| Formula | System | Functional | Forming Si–Cl bond length [Å] | Mayer bond order of the forming Si-Cl bond |
|---|---|---|---|---|
| the transition state of the gas-phase ligand exchange IrCl3 + SiH3N(CH3)2 → Ir(N(CH3)2)Cl2 + SiH3Cl | triplet path | ωB97X-D3(BJ) | 2.15 | 0.88 |